First-principles data

compound & system & method & remark & energy of mixing from BN and BP as such sheets [meV/atom] \\
\hline
B3NP2 & 2D form & WC & doubtful: it includes the strain energy of another functional's geometry & 152.6 \\
B6N5P & 2D form & MACE-MPA-0+D3(BJ) (machine-learned potential) & doubtful: the cell and its end members may not have kept one structure & 290.2 \\
B2NP & 2D form & r2SCAN & doubtful: the cell and its end members may not have kept one structure & 435.6 \\